| Crystal | Case | Theory | Remark | Result |
|---|---|---|---|---|
| a free-standing (100) film of 6 cation layers cut from polar orthorhombic (Pca21) HfO2 | polar axis c, with 2 H2O taken up on each face per 25 Å² cell | r2SCAN+rVV10 | this method missed its lab check | surface energy per unit area (mean of both faces, relative to the crystal and free H2O at 0 K) -0.05 J m⁻²; binding energy per adsorbed H2O relative to the pristine film (negative for favorable binding) -1.606 eV |
| polar o-phase (Pca21) ZrO2 (001) film with 6 layers of metal ions and vacuum on both sides | polar axis [001], O → N on the + face and O → F on the − face, 1 each per 27 Å² | PBEsol on r2SCAN+rVV10 geometries | not checked against measurements | surface energy per unit area (mean of both faces, relative to the crystal and free HF and NH3 and H2O at 0 K) 2.00 J m⁻²; energy relative to the bulk monoclinic (P21/c) phase and free HF and NH3 and H2O at 0 K 608.0 meV per cation; bulk energy of the parent phase with respect to monoclinic P21/c bulk 52.3 meV per cation; vacuum level offset ΔE_vac (positive polar face minus negative polar face) 0.41 eV |
| substrate-free Hf0.5Zr0.5O2 film 8 cation layers thick, cut parallel to the (110) plane of the monoclinic P21/c crystal | Hf/Zr/Hf/Zr plane sequence, 1 O replaced per side per 38 Å² cell, with 2 F for every O removed | r2SCAN+rVV10 | not checked against measurements | surface energy per unit area (mean of both faces, relative to the crystal and free HF and H2O at 0 K) 0.58 J m⁻²; relative energy (references: monoclinic P21/c bulk, free HF and free H2O, 0 K) 174.3 meV per cation; bulk energy of the parent phase with respect to monoclinic P21/c bulk 0.4 meV per cation; ΔE_rxn per O exchanged for 2 F (clean-slab reference, HF consumed, H2O formed, negative if favored) -2.910 eV; size of the vacuum-level shift from one face to the other 0.05 eV; IP − IP_bare (each from the bulk valence band edge and averaged over both faces) 2.26 eV |